Computed values

clean monoclinic ZrO2(-111) surface, O atom (in C2F3O2; bonded to C, and to Zr of the surface; one of 2 alike) of reacted CF3COOH (split into C2F3O2 (on Zr) and H (on O)), at a coverage of 0.75/nm²
functional: PBEsol ΔSCF on r²SCAN+rVV10 geometries
remark: not checked against measurements; other products may be lower
core-level O 1s binding-energy shift (relative to O bonded to C in gaseous CF3COOH): -2.04 eV

the first intermediate in the aqueous cleavage of the Si-N bond of Si(OH)F2-NHSiH3 (a cluster model of silicon nitride) by HO2⁻ (keeping its O-O bond), 3 further explicit waters, etchant at 1 mol/L, associative path; at this point: adduct
functional: ωB97M-V/SMD//B3LYP-D4
Si-N Wiberg bond order (bond to the leaving group): 0.71
intrinsic atomic orbital charge on the central Si: 1.90 e
intrinsic atomic orbital charge on the leaving N: -1.18 e

AlN, Si(Al)-Ti(Al) associate, charge -1, spin 3/2, about C1 symmetry, nucleus: Ti with 4 N at 2.07 to 2.24 Å, part of the defect and with the most spin
functional: HSE06 hybrid DFT
remark: not checked against measurements
quadrupole coupling eQVzz/h of ⁴⁷Ti: 24.7 MHz
field-gradient asymmetry η: 0.70

(OH + H)/Ge(100)-(2×1) (one pair per dimer, all OH on one side of the row), surface O atom (bonded to Ge, and to Al of the adsorbate; level with the adsorbate-free surface's top heavy atom) beside the adsorbed product of the step O-H* + AlMe3 → O-AlMe2* + CH4, at a coverage of 0.78/nm²
functional: r²SCAN+rVV10
remark: the product may have lower forms
bond length O-Ge: 1.74 Å
bond length O-Al (to the adsorbate): 1.76 Å

amorphous In-Ga-Zn oxide (In:Ga:Zn = 2:1:3), O atom (bonded to 2 In and 2 Zn; to 1 In and 3 Zn without the defect; 3.74 Å from the defect) at an O vacancy (charge +2; the missing O was bonded to 1 Ga and 3 Zn; nearest metals Zn at 2.3 Å, Zn at 2.4 Å, Zn at 2.6 Å, Ga at 3.0 Å and Zn at 3.4 Å)
functional: LAK on r²SCAN geometries
remark: such values missed their lab check; a learned potential made the glass
quadrupole coupling C_Q of ¹⁷O: 2.12 MHz

CH2CH2OH* on tmm-precovered Ru(0001) (2.9 tmm/nm²), 1.02 nm² cell, tmm: trimethylenemethane
functional: RPBE//rev-vdW-DF2
remark: the same calculation in rev-vdW-DF2 missed its lab check on clean surfaces
formation energy (against CH4(g), H2O(g) and H2(g)): 4.19 eV
change in adsorption energy from the clean surface (positive if weaker): 1.68 eV

amorphous In-Ga-O with In:Ga = 1:2, Ga atom (neighbours O at 1.81, 1.88 and 2.11 Å; H at 1.63 Å; nearest metal Ga at 2.63 Å; 1.62 Å from the defect) at an O vacancy holding one H (charge 0; as H on metal; the missing O was bonded to 3 Ga; nearest metals Ga at 1.6 Å, Ga at 1.9 Å, Ga at 2.3 Å, In at 3.3 Å and In at 3.7 Å)
functional: LAK on r²SCAN geometries
remark: not checked against measurements; a learned potential made the glass; it may ionize in a larger cell; the isotropic part lacks core polarization; this form is never the stable one in HSE06
isotropic ⁶⁹Ga hyperfine coupling: 235 MHz
principal ⁶⁹Ga hyperfine value (smallest in size): 196 MHz
principal ⁶⁹Ga hyperfine value (middle in size): 202 MHz
principal ⁶⁹Ga hyperfine value (largest in size): 308 MHz

zircon-type HfSiO4, Bi(Hf) center, total magnetization (μB): 1 for q = 0, 0 for q = -1
functional: DD-r²SCAN
remark: such values missed their lab check
emission width at 0 K (electron capture at charge 0): 0.63 eV
emission width at 0 K (hole capture at charge -1): 0.57 eV

W atom inserted into amorphous HfAl2O5, q = +3, midgap Fermi level, mean over the most stable site in each supercell
functional: r²SCAN+rVV10 on r²SCAN geometries
remark: not checked against measurements; a learned potential made the glass
solution energy (against bulk W): 2.55 eV
solution energy (against a free W atom): -5.81 eV

rhombohedral MoAl5 (space group #167), O(i)-V(Mo) associate
functional: RPBE + defect scattering theory
remark: not checked against measurements
residual resistivity in the dilute limit (averaged over directions): 107 μΩ cm per at.%

bare, unpassivated amorphous InGaZnO4, F atom (in a molecule with no bond to the surface; bonded to C; one of 8 alike) of intact adsorbed octafluorocyclobutane, at a coverage of 0.86/nm²
functional: r²SCAN ΔSCF on r²SCAN+rVV10 geometries
remark: its lab check passed, but had no case like this; one small patch, and a learned potential made the glass
core-level F 1s binding energy (from the vacuum level of the adsorbate-free surface, calibrated to one measured line): 693.97 eV

atomic B adsorbate on the TiSi (210) facet terminated by both Si and Ti, axes b < c < a, 1.0 B atoms/nm², most stable site
functional: rev-vdW-DF2
vibrational frequency of B in the fixed host (lowest of three modes): 442 cm⁻¹
vibrational frequency of B in the fixed host (middle of three modes): 523 cm⁻¹
vibrational frequency of B in the fixed host (highest of three modes): 559 cm⁻¹

C vacancy near the interface of SiO2 on the polar faces of 4H-SiC (model 3), 6.4 Å from the SiO2/4H-SiC(0001) interface (Si face, interface 1), on the SiC side, site bonded to 4 Si
functional: HSE06 hybrid DFT
remark: one site in one model; shallow levels aren't counted
stable charge with the Fermi level at the VBM of 4H-SiC: 2 e
stable charge with the Fermi level at the CBM of 4H-SiC: -2 e

amorphous phase of In-Ga-Zn-O with 2:1:2 cation stoichiometry, O atom (bonded to 2 In and 1 Zn; 3.48 Å from the defect) at interstitial H (charge +1; as a hydroxyl; nearest metals Zn at 2.4 Å, In at 2.7 Å, In at 2.7 Å, In at 2.8 Å and Zn at 2.9 Å)
functional: HSE06 on r²SCAN geometries
remark: such values missed their lab check; a learned potential made the glass
quadrupole coupling C_Q of ¹⁷O: 4.79 MHz

F⁻-induced Si–O bond scission in Si(CH3)(OH)2–OSiH3 (low-k SiCOH cluster model) in aqueous solution, 2 additional explicit water molecules, 1 M etchant, associative mechanism
functional: DLPNO-CCSD(T)/CBS//B3LYP-D4 plus ωB97M-V/SMD solvation
remark: this method missed its lab check
Gibbs energy barrier at 25 °C (largest rise from the reactants or any minimum reached first): 48.5 kJ/mol
log10 of the Eyring rate per bond in s⁻¹ (25 °C, 1 mol/L of etchant): 4.3

AlH(CH3)2Cl* → AlH(CH3)2* + Cl*, Al/Cu-terminated θ-CuAl2(101)
functional: rev-vdW-DF2
remark: this method missed its lab check; a bond is so stretched that an adsorbate may be little more than its pieces
activation barrier from the adsorbed reactant: 0.28 eV